Formula & Theory & Shortest distance across [Å] & Interface dipole [eV] \\
\hline
trigonal platinum diselenide (0001)/cubic SiGe(110) & r2SCAN+rVV10 & 2.40 & 0.15 \\